DFT results

Crystal; Case; Functional; Remark; Kinetic energy of the reflected Xe [eV]; Share of its energy that the reflected Xe keeps [%]; Exit angle of the reflected Xe (from the normal) [degrees]; Scattering angle of the reflected Xe (from its incident direction) [degrees]
clean (111) surface of platinum; one impact of a neutral 6.8 eV Xe atom, incidence angle 30° from the surface normal, impact parameters 1.75 and 1.50 Å to two top-layer Pt atoms, slab at 0 K; r2SCAN molecular dynamics; "not checked against measurements; one trajectory, not a mean"; 2.88; 42.4; 49; 101